DFT results

compound & system & method & remark & thermochemical threshold at 0 K [eV] \\
\hline
gas-phase dissociative ionization e⁻ + tBuSH → tBu⁺ + SH + 2 e⁻ & parent molecule: tert-butanethiol & CCSD(T)//ωB97X-D3(BJ) & not checked against measurements & 9.88 \\